monoclinic Rb2ScPuS4 (P2/m, No. 10); r²SCAN+rVV10; sizes of spin moments (with spin-orbit coupling, Pu) 4.51 μB
Cu3ReCl2F6 (C2/m); r²SCAN+rVV10; sizes of spin moments (with spin-orbit coupling, Re) 1.29 μB; net spin moment (with spin-orbit coupling) 1.94 μB per formula unit
orthorhombic NiTeSe (Pmn21, No. 31); DFT-r2SCAN; sizes of spin moments (with spin-orbit coupling, Ni) 1.02 μB
Ra2MnPuO6 (Fmmm); r²SCAN+U; sizes of spin moments (with spin-orbit coupling, Mn) 3.30 μB; sizes of spin moments (with spin-orbit coupling, Pu) 2.65 μB
monoclinic KYbP2O7 (P21/c, No. 14); DFT-r2SCAN; sizes of spin moments (with spin-orbit coupling, Yb) 0.87 μB; net spin moment (with spin-orbit coupling) 0.92 μB per formula unit
Hf4V3Mn5 (Amm2); DFT-r2SCAN; sizes of spin moments (with spin-orbit coupling, Hf) 0.42 μB; net spin moment (with spin-orbit coupling) 4.63 μB per formula unit
rhombohedral CrSnSe3 (R-3, No. 148); r²SCAN+rVV10; sizes of spin moments (with spin-orbit coupling, Cr) 2.98 μB; net spin moment (with spin-orbit coupling) 3.00 μB per formula unit
cubic KBa4U3O12 (Im-3m, No. 229); r²SCAN+U; sizes of spin moments (with spin-orbit coupling, U) 0.77 μB
tetragonal Mn3Pt4Ga (I4/mmm, No. 139); DFT-r2SCAN; sizes of spin moments (with spin-orbit coupling, Mn) 4.04 μB
tetragonal Cu2TiSn (P4/mmm, No. 123); DFT-r2SCAN; sizes of spin moments (with spin-orbit coupling, Ti) 0.70 μB
trigonal Na2Ba6Mn2Ta2O17 (P-3m1, No. 164); r²SCAN+U; sizes of spin moments (with spin-orbit coupling, Mn) 1.53 μB; net spin moment (with spin-orbit coupling) 4.00 μB per formula unit
monoclinic CsTiSnBr6 (C2, No. 5); r²SCAN+U+rVV10; sizes of spin moments (with spin-orbit coupling, Ti) 0.88 μB; net spin moment (with spin-orbit coupling) 1.00 μB per formula unit
monoclinic InPu2F8 (Cm, No. 8); DFT-r2SCAN; sizes of spin moments (with spin-orbit coupling, Pu) 3.86 μB; net spin moment (with spin-orbit coupling) 8.68 μB per formula unit
Pb2Mn(HF2)F8 (P-1); r²SCAN+U; sizes of spin moments (with spin-orbit coupling, Mn) 2.48 μB
rhombohedral KPu4Br8 (R-3m, No. 166); r²SCAN+rVV10; sizes of spin moments (with spin-orbit coupling, Pu) 5.15 μB
MnGa2PoO8 (Cmmm); DFT-r2SCAN; sizes of spin moments (with spin-orbit coupling, Mn) 2.48 μB
monoclinic Tl3Y2NpTe6 (C2/m, No. 12); r²SCAN+rVV10; sizes of spin moments (with spin-orbit coupling, Np) 3.70 μB
triclinic CaFe2NpO6 (P1, No. 1); r²SCAN+U; sizes of spin moments (with spin-orbit coupling, Fe) 3.39 μB; sizes of spin moments (with spin-orbit coupling, Np) 1.09 μB; net spin moment (with spin-orbit coupling) 0.94 μB per formula unit
rhombohedral Rb2ZnU3S8 (R3m, No. 160); r²SCAN+rVV10; sizes of spin moments (with spin-orbit coupling, U) 1.76 μB; net spin moment (with spin-orbit coupling) 5.66 μB per formula unit
Tl2MgCrF6 (I4/mmm); r²SCAN+U; sizes of spin moments (with spin-orbit coupling, Cr) 3.14 μB; net spin moment (with spin-orbit coupling) 4.00 μB per formula unit
orthorhombic AgCrUS4 (Imma, No. 74); DFT-r2SCAN; sizes of spin moments (with spin-orbit coupling, Cr) 2.84 μB; sizes of spin moments (with spin-orbit coupling, U) 1.81 μB; net spin moment (with spin-orbit coupling) 4.91 μB per formula unit
orthorhombic KEuZnTe3 (Cmcm, No. 63); r²SCAN+rVV10; sizes of spin moments (with spin-orbit coupling, Eu) 6.56 μB
trigonal TlCrOsO6 (P312, No. 149); DFT-r2SCAN; sizes of spin moments (with spin-orbit coupling, Cr) 2.13 μB; sizes of spin moments (with spin-orbit coupling, Os) 0.72 μB
orthorhombic Ra2US4 (Pbam, No. 55); r²SCAN+rVV10; sizes of spin moments (with spin-orbit coupling, U) 1.79 μB; net spin moment (with spin-orbit coupling) 1.90 μB per formula unit
monoclinic Sr2ZnTaO6 (C2/m, No. 12); DFT-r2SCAN; sizes of spin moments (with spin-orbit coupling, O) 0.14 μB; net spin moment (with spin-orbit coupling) 0.96 μB per formula unit
tetragonal BiIn2Se4 (I4/m, No. 87); r²SCAN+rVV10; sizes of spin moments (with spin-orbit coupling, Bi) 0.34 μB
tetragonal WMo2O6 (P42/mnm, No. 136); r²SCAN+U; sizes of spin moments (with spin-orbit coupling, Mo) 1.67 μB
trigonal KAgUCl6 (P-31c, No. 163); r²SCAN+U; sizes of spin moments (with spin-orbit coupling, U) 1.78 μB; net spin moment (with spin-orbit coupling) 1.90 μB per formula unit
orthorhombic BaYb2NiO5 (Immm, No. 71); r²SCAN+U; sizes of spin moments (with spin-orbit coupling, Yb) 0.82 μB; sizes of spin moments (with spin-orbit coupling, Ni) 1.58 μB
tetragonal Na2SrU2O7 (I4/mmm, No. 139); r²SCAN+U; sizes of spin moments (with spin-orbit coupling, U) 0.81 μB
monoclinic KPu2F8 (C2/m, No. 12); DFT-r2SCAN; sizes of spin moments (with spin-orbit coupling, Pu) 3.86 μB; net spin moment (with spin-orbit coupling) 8.67 μB per formula unit
tetragonal Mg3FePt12 (P4/mmm, No. 123); DFT-r2SCAN; sizes of spin moments (with spin-orbit coupling, Fe) 3.52 μB